[r²SCAN] Ga2ZnAg3 (Pmmn, no. 59): Ag 4d electron count per atom (filled states) = 9.8, centre of gravity of the occupied Ag 4d states with respect to the Fermi energy = -5.32 eV, Zn 3d electron count per atom (filled states) = 10, centre of gravity of the occupied Zn 3d states with respect to the Fermi energy = -7.74 eV, Ga 4s electron count per atom (filled states) = 1.4, centre of gravity of the occupied Ga 4s states with respect to the Fermi energy = -6.17 eV
[r²SCAN] Mg2Sb (C2/m, no. 12): unscreened Drude plasma energy = 5.24 eV, minimum principal-axis bare plasma energy ħω_p,min = 3.63 eV, lowest plasmon excitation energy = 13.39 eV, solar absorptivity of the opaque material = 47 %, T_vis of a 10 nm film = 31 %, hyperbolic spectral bandwidth Δ(ħω) = 0.00 eV